DFT results

Crystal, Case, Method, Remark, "Reaction energy to the adsorbed products, relative to the separated reactants [eV]"
amorphous Al2O3 with 7.2 OH per nm², "reaction MoCl5 → MoCl4* + Cl* at a full inhibitor layer of methanesulfonic acid (bound by MeSO3H + OH* → CH3SO3* + H2O; 3.6 per nm²), 1.11 nm² cell", optB88-vdW//r2SCAN+rVV10, "not checked against measurements; a surface atom is drawn up, over an unknown barrier; one patch of a glass that a learned potential made; the slab has a lower form", -0.14